First-principles data

1. Ca2InBiSb (calcium indium bismuth antimonide) in P2_1/m, no. 11, 121Sb Mössbauer effect: r2SCAN+rVV10 isomer shift against InSb (Sb) 1.36 mm/s, quadrupole coupling (Sb) -9.17 mm/s, field gradient Vzz (Sb) 20.9 ×10²¹ V/m², field gradient's asymmetry (Sb) 0.28
2. PdPt3Zn4 in I4/mmm: r²SCAN states at the Fermi level per eV per atom of its element (Pd 4d) 0.11, states at the Fermi level per eV per atom of its element (Pt 5d) 0.13, states at the Fermi level per eV per atom of its element (Zn 3d) 0.008
3. Eu2 Ge2 O1 Sc2 in I4/mmm, no. 139: r²SCAN states at the Fermi level 0.17 per eV per atom
4. C11H8CdClN3S in P-1, no. 2: r2SCAN+rVV10 bulk modulus 16 GPa
5. Rb3Cd2MnBr9 (rubidium cadmium manganese bromide) in P-3m1, no. 164: r2SCAN+U+rVV10 net magnetic moment 0.00 μB per atom
6. ZnHfF6 (zinc hafnium fluoride) in R-3, no. 148: r²SCAN energy above hull 10 meV/atom, cohesive energy 5.15 eV/atom, density 5.13 g/cm³, formation energy with spin-orbit coupling -3.507 eV/atom
7. NaPa2UO8 in F222: r²SCAN energy above hull 9 meV/atom, cohesive energy 7.09 eV/atom, density 9.20 g/cm³, formation energy with spin-orbit coupling -3.611 eV/atom
8. tau-Ta2Ni21B6: r²SCAN states at the Fermi level per eV per atom of its element (Ta 5d) 0.63, states at the Fermi level per eV per atom of its element (Ni 3d) 0.66, states at the Fermi level per eV per atom of its element (B 2p) 0.25